Computed values

gaseous CuBr2, name: copper dibromide by ωB97M-V//ωB97X-D3(BJ) (remark: a ground state's spin is unsure) -> change in the cation's energy on relaxing from the neutral's geometry 0.00 eV